Simulation summary

compound; space group; case; functional; remark; result
CdZn7S7Se; Pm; neutral native Cd interstitial, 32-atom cell, chemical potentials of the pure elements; r²SCAN+D3(BJ)-ATM; -; defect formation energy 3.67 eV
LiAgPb2Te2F2; P-4m2; -; mTASK; -; computed electronic band gap 1.68 eV
NiPtO3; R-3; Cl substituting for O, 1 in 24; DFT (r2SCAN); not the ground state; "unit-cell parameter a 5.185 Å; lattice parameter c 13.87 Å; mean distance between the dopant and its 4 nearest neighbours 2.290 Å; volumetric strain based on volume per atom 2.927 %"
Sc4SnSbTe2; P2/m; Br substituting for Te (site 1 of 2), 12.5% Br doping; DFT (r2SCAN); -; "unit-cell parameter a 7.202 Å; b-axis lattice constant 4.157 Å; lattice parameter c 7.244 Å; mean distance between the dopant and its 6 nearest neighbours 3.062 Å; volumetric strain based on volume per atom -0.231 %"
Y2Hf2N3; C2/m; neutral N vacancy (next to 3 Hf and 3 Y), 35-atom cell; HISS; -; density of states N(E) averaged over approximately EF ± 0.4 eV 0.314 states/eV per atom
BaPd5; P6/mmm; Cs substituting for Ba, 1 out of 6; DFT-PBEsol; -; density of states N(E) averaged over approximately EF ± 0.4 eV 0.904 states/eV per atom
MgZn3STe3; Amm2; -; hybrid DFT (HSE06); -; computed electronic band gap 1.40 eV
Sr2PdGe2; C2/m; -; DFT-PBEsol; -; computed electronic band gap 0.00 eV